With GGA-PBEsol, we obtain for a neutral missing bismuth atom in intermetallic Li5Bi in R32, no. 155 (Bi-rich environment, 24 atoms per supercell) (remark: doubtful: it includes the strain energy of another functional's geometry) a formation energy of 2.55 eV.
With PBE+D3(BJ), we obtain for a neutral arsenic-on-aluminum antisite (site 3 of 3) in GaAl5As6 (gallium aluminum arsenide) in Pmm2, no. 25 (24-atom host supercell, chemical potentials taken from the elemental phases) (remark: doubtful: it includes the strain energy of another functional's geometry) a formation energy of 2.23 eV.
With GGA-PBEsol, we obtain for a neutral missing nitrogen atom (next to 4 Hf and 2 Zr) in ZrHfN2 (zirconium hafnium nitride) in P4/mmm, no. 123 (32-atom host supercell, chemical potentials taken from the elemental phases) a formation energy of 3.55 eV.
With GGA-PBE, we obtain for a neutral interstitial hydrogen atom in CdZnW2O8 (cadmium zinc tungsten oxide) in P2, no. 3 (24-atom host supercell, chemical potentials taken from the elemental phases) (remark: doubtful: it includes the strain energy of another functional's geometry) a formation energy of 1.20 eV.
Calculations on a neutral S vacancy (next to 3 Nb) in NbMoSe2S2 in P3m1 (24-atom cell, from the pure elements) with PET-OMAD-S (machine-learned potential) (remark: doubtful: it includes the strain energy of another functional's geometry) yield a formation energy of 2.85 eV.
Calculations on a neutral silicon-on-tungsten antisite in TaWSi4 (tantalum tungsten silicide) in Cmmm, no. 65 (36-atom host supercell, chemical potentials taken from the elemental phases) with r2SCAN+SOC (remark: doubtful: it includes the strain energy of another functional's geometry) yield a formation energy of 4.23 eV.
Calculations on neutral interstitial oxygen in Ag5O6I in R-3c, no. 167 (24-atom host supercell, chemical potentials taken from the elemental phases) with GGA-PBEsol yield a formation energy of 1.30 eV.
Calculations on a neutral platinum-on-selenium antisite (site 2 of 4) in Pt5S2Se8 in P-3m1, no. 164 (45-atom host supercell, chemical potentials taken from the elemental phases) with r²SCAN (remark: doubtful: it includes the strain energy of another functional's geometry) yield a formation energy of 0.66 eV.
With GGA-PBE, we obtain for a neutral missing cadmium atom (site 1 of 4) in intermetallic PdPtCd4Zn2 in Pmm2, no. 25 (32-atom host supercell, chemical potentials taken from the elemental phases) a formation energy of 0.66 eV.
With r2SCAN+D3(BJ), we obtain for a neutral interstitial lithium atom in 2H-tin disulfide in P-3m1, no. 164 (S-rich environment, 27 atoms per supercell) a formation energy of -1.70 eV.
Calculations on a neutral interstitial hydrogen atom in Sr4PtAu3As4 (strontium platinum gold arsenide) in P63/mmc, no. 194 (24-atom host supercell, chemical potentials taken from the elemental phases) with SevenNet-0 (machine-learned potential) yield a formation energy of -0.02 eV.
With PET-OMat-S+D3(BJ) (machine-learned potential), we obtain for a neutral Si vacancy in TiSiC2 in P3m1 (36-atom cell, from the pure elements) a formation energy of 4.38 eV.
With PET-OMat-S (machine-learned potential), we obtain for a neutral missing sulfur atom in Cd4Se3S in P-43m, no. 215 (32-atom host supercell, chemical potentials taken from the elemental phases) a formation energy of 2.64 eV.
Calculations on a neutral missing molybdenum atom (site 1 of 3) in WMo3Se2Te6 in P3m1, no. 156 (36-atom host supercell, chemical potentials taken from the elemental phases) with rev-vdW-DF2 yield a formation energy of 3.26 eV.
Calculations on a neutral missing ruthenium atom in WRuN (tungsten ruthenium nitride) in P4/nmm, no. 129 (24-atom host supercell, chemical potentials taken from the elemental phases) with GGA-PBEsol yield a formation energy of 1.95 eV.
With PET-MAD-S 1.6 (machine-learned potential), we obtain for a neutral interstitial fluorine atom in HfTe2 (hafnium ditelluride) in P-3m1, no. 164 (Hf-rich environment, 27 atoms per supercell) (remark: doubtful: it includes the strain energy of another functional's geometry) a formation energy of -2.03 eV.
With r²SCAN, we obtain for a neutral missing sulfur atom in GeSSe in P-3m1, no. 164 (54-atom host supercell, chemical potentials taken from the elemental phases) (remark: doubtful: it includes the strain energy of another functional's geometry) a formation energy of 1.25 eV.
Calculations on a neutral missing nitrogen atom in InAlNSb in R3m, no. 160 (28-atom host supercell, chemical potentials taken from the elemental phases) with PET-MAD-S 1.6 (machine-learned potential) yield a formation energy of 0.70 eV.
Calculations on a neutral B vacancy (site 1 of 2) in beta-MoB2 in R-3m (24-atom cell, Mo-rich) with GGA-PBEsol yield a formation energy of 2.15 eV.
Calculations on a neutral missing antimony atom (next to 3 Al and 1 Ga) in GaAl2Sb3 (gallium aluminum antimonide) in P3m1, no. 156 (24-atom host supercell, chemical potentials taken from the elemental phases) with DFT-LDA (remark: doubtful: it includes the strain energy of another functional's geometry) yield a formation energy of 3.55 eV.
With PBE+D3(BJ), we obtain for a neutral missing antimony atom in Al8P4Sb3As in R3m, no. 160 (32-atom host supercell, chemical potentials taken from the elemental phases) (remark: doubtful: it includes the strain energy of another functional's geometry) a formation energy of 2.99 eV.
Calculations on a neutral O vacancy (site 3 of 3) in Li2AgAl3O6 in C2/m (36-atom cell, from the pure elements) with SCAN (remark: doubtful: it includes the strain energy of another functional's geometry) yield a formation energy of 7.29 eV.
With MS2, we obtain for a neutral missing gallium atom (site 1 of 8) in Ga8Se7S in P1, no. 1 (32-atom host supercell, chemical potentials taken from the elemental phases) (remark: doubtful: it includes the strain energy of another functional's geometry) a formation energy of 2.25 eV.
Calculations on a neutral missing tellurium atom (site 3 of 4) in Al2Te3 (aluminum telluride) in R3, no. 146 (Al-rich environment, 30 atoms per supercell) with DFT-LDA (remark: doubtful: it includes the strain energy of another functional's geometry) yield a formation energy of 2.68 eV.
With AM05, we obtain for a neutral missing magnesium atom (site 2 of 2) in CaMg3H8 (calcium magnesium hydride) in Immm, no. 71 (24-atom host supercell, chemical potentials taken from the elemental phases) (remark: doubtful: it includes the strain energy of another functional's geometry) a formation energy of 2.85 eV.
Calculations on a neutral missing sulfur atom (site 2 of 3) in HfSSe in P3m1, no. 156 (36-atom host supercell, chemical potentials taken from the elemental phases) with MACE-MPA-0+D3(BJ) (machine-learned potential) yield a formation energy of 3.85 eV.
Calculations on a neutral aluminum-on-indium antisite in Sc2In2AlN5 (scandium indium aluminum nitride) in C2/m, no. 12 (30-atom host supercell, chemical potentials taken from the elemental phases) with GGA-PBEsol yield a formation energy of -2.53 eV.
With PET-MAD-S 1.6 (machine-learned potential), we obtain for a neutral N vacancy in rock-salt HfN in Fm-3m (32-atom cell, N-rich) a formation energy of 3.25 eV.
Calculations on a neutral aluminum-on-phosphorus antisite (site 3 of 3) in Ga4Al2P3As3 in P3m1, no. 156 (36-atom host supercell, chemical potentials taken from the elemental phases) with DFT-LDA (remark: doubtful) yield a formation energy of 3.12 eV.
With PET-MAD-S 1.6 (machine-learned potential), we obtain for a neutral H interstitial in zinc-blende InSb in F-43m (32-atom cell, Sb-rich) a formation energy of 1.01 eV.
With r²SCAN, we obtain for a neutral Ge vacancy in Si4C3Ge in Pmm2 (32-atom cell, from the pure elements) a formation energy of -0.17 eV.
Calculations on a neutral iron-on-palladium antisite in L12 Pd3Fe (Pd-rich environment, 32 atoms per supercell) with GGA-PBEsol yield a formation energy of 0.55 eV.